Simulation summary

amorphous InGaZnO4, Zn atom (neighbours O at 1.85, 1.92, 2.11 and 2.16 Å; nearest metal Ga at 2.82 Å; 2.77 Å from the defect) at an O vacancy (charge +1; the missing O was bonded to 1 Ga and 3 Zn; nearest metals Ga at 1.6 Å, Zn at 2.0 Å, Zn at 2.7 Å, Zn at 2.8 Å and Ga at 3.6 Å) by r²SCAN (remark: a learned potential made the glass; this form is never the stable one in HSE06) => net s spin on the atom (in its PAW sphere) -0.001 electrons, net p spin on the atom (in its PAW sphere) 0.000 electrons, net d spin on the atom (in its PAW sphere) 0.003 electrons
In-Ga-Zn oxide (amorphous, 5:1:3 metal atomic ratio), O atom (neighbours In at 2.12 Å (which has 5 O), In at 2.13 Å (5 O), In at 2.17 Å (5 O); 2.41 Å from the defect) at an O vacancy (charge +1; the missing O was bonded to 3 In and 1 Zn; nearest metals Zn at 1.9 Å, In at 2.1 Å, In at 2.2 Å, In at 2.8 Å and Zn at 3.0 Å) by r²SCAN (remark: a learned potential made the glass; it may ionize in a larger cell; this form is never the stable one in HSE06) => net s spin on the atom (in its PAW sphere) 0.007 electrons, net p spin on the atom (in its PAW sphere) 0.033 electrons